First-principles data

crystal	system	functional	remark	result
substrate-free HfO2 film 8 cation layers thick, cut parallel to the (112) plane of the tetragonal P42/nmc crystal	hkl in the 3.6 × 3.6 × 5.2 Å cell setting, 2×1 surface supercell, pristine surfaces	r2SCAN+rVV10	this method missed its lab check; it may have no barrier to the lower form; only metastable	(d_1,2 − d_bulk)/d_bulk for cation planes numbered from the surface (mean over both sides of the slab) -15.8 %; (d_2,3 − d_bulk)/d_bulk for cation planes numbered from the surface (mean over both sides of the slab) 8.4 %; (d_3,4 − d_bulk)/d_bulk for cation planes numbered from the surface (mean over both sides of the slab) -1.2 %; (d_4,5 − d_bulk)/d_bulk for cation planes numbered from the surface (mean over both sides of the slab) -0.5 %
a free-standing (111) film of 3 cation layers cut from monoclinic (P21/c) ZrO2	bare	r2SCAN+rVV10	this method missed its lab check	(d_1,2 − d_bulk)/d_bulk for cation planes numbered from the surface (mean over both sides of the slab) -0.3 %